First-principles data

The (11-20) facet of MoN2Zn (P63/mmc) (film thickness 4.3 Å) was studied in r2SCAN+rVV10, where its surface energy per unit area equals 2.9 J/m^2.
The (010) facet of AgInMg2Se4 (Cm) (film thickness 8.5 Å) was studied in r2SCAN+rVV10, where its calculated bandgap equals 1.7 eV.
The (001) facet of ordered Ga0.5Al0.5P (P2/m) (film thickness 6.5 Å) was studied in HSE, where its E_vac − E_CBM equals 2.9 eV.
Within DFT-LDA, substitutional Mo on the Ni site in NiSi (Pmmn) (sublattice concentration 1/16) (remark: doubtful: it includes the strain energy of another functional's geometry) is found to have a ΔE_sub of 1.1 eV.